Computed values

At the revPBE level, Au1 Mg2 Ni1 (space group #123) (-0.5% biaxial strain parallel to (110)) shows an average DOS within approximately ±0.2 eV of the Fermi level of 0.439 states/eV per atom and an average v_F of 6.749 10⁵ m/s.
According to r2SCAN+rVV10, S7 Se1 Sn2 Zr2 (space group #156) (pressure: 0.5 GPa) has a calculated minimum direct energy gap of 1.381 eV.